First-principles data

DFT (r2SCAN) predicts that Co2NbSi (P21/m, #11) has a density of 7.83 g/cm³, an energy above competing phases of 74 meV/atom, a cohesive energy of 5.58 eV/atom and a states at Fermi level of 0.47 per eV per atom.
r²SCAN+rVV10 gives ScS2 (P2, #3) a formation energy of -1.77 eV per atom.
r²SCAN+U predicts that Ni2W2O9 (Cmc21, #36) has a bulk modulus of 34 GPa.
r²SCAN+rVV10 predicts that Bi2NiTcO6 (R3, #146) has a density of 9.01 g/cm³, an energy above competing phases of 28 meV/atom and a cohesive energy of 4.79 eV/atom.
PBEsol+DMFT at 600 K with J = 0.2 eV and a fixed double counting predicts that Co3Si (Fm-3m, #225) (j: 0.2, double counting: fixed, bands: pbesol, kelvin: 600) has a magnetic ions' share of the states at the poorer edge of the gap by DMFT, taken as 0 if there is no gap or a wide band sets it of 0.00 %.
r²SCAN+U+rVV10 predicts that FeReF7 (P-1, #2) has a formation energy of -2.42 eV per atom.
r²SCAN+rVV10 predicts that Bi2FeTe5 (P-1, #2) has a volume of 32.2 Å³ per atom.
r²SCAN+rVV10 gives iron diindium tetraselenide (FeIn2Se4) (I-4, #82) a largest atomic moment of 3.33 μB, a magnetisation of 0.00 T and a lead of parallel spins over the best other order of -14.6 meV per magnetic atom.
DFT (r2SCAN) gives Er4MgCo (F-43m) a bulk modulus of 55 GPa.
DFT (r2SCAN) gives the D03 Fe3Ge (111) surface a surface energy of 1.91 J/m².
HSE06 under pressure (with r²SCAN's cells and pressures) gives corundum-type dititanium trioxide a least direct HSE06 gap's slope with the logarithm of the volume of 1.04 eV.
DFT (r2SCAN) gives MgZnS2 (I-42d, #122) a shear modulus of 27 GPa and a Young's modulus of 71 GPa.
In experiments on Al2O3 (phase not stated), the shear modulus is 162 GPa (ceramic, high purity). In experiments on Al2O3 (sapphire, R-3c), the Young's modulus is 370 GPa (single crystal). DFT (r2SCAN) predicts that aluminum(III) oxide (Al2O3) (P61, #169) has a shear modulus of 48 GPa and a Young's modulus of 121 GPa.
DFT (r2SCAN) predicts that La2Be2GeSi (P63mc, #186) has a magnetic moment of 0.21 μB per atom.
r²SCAN+DMFT at 600 K, paramagnetic predicts that TiTaN (P3m1, #156) has a mass enhancement by DMFT of 1.07, an instantaneous local moment by DMFT of 1.47 μB and a paramagnet's gap by DMFT of 0.0 eV.
r²SCAN+U gives CaMgFe2O5 (Cmcm, #63) a gain of a spin spiral over the lowest collinear order of 0.0 meV per magnetic atom, a twist of the spin spiral of 0 ° per nm and an angle from collinear of the spiral's nearest spins that turn of 0.00 °.